Computed values

Within r²SCAN+rVV10, a surface Ir atom (bonded to 9 Ir, and to O of the adsorbate; 0.1 Å above the adsorbate-free surface's top heavy atom; one of 3 alike) beside intact adsorbed Ti(OMe)4 on clean Ir(111) surface (coverage 0.98 × 10¹⁴ cm⁻²) is found to have a lower end of the Ir–Ir bond-length range of 2.70 angstrom, a longest Ir-Ir bond distance of 2.78 angstrom and an interatomic distance of the Ir-O bond (substrate to adsorbate) of 2.13 angstrom.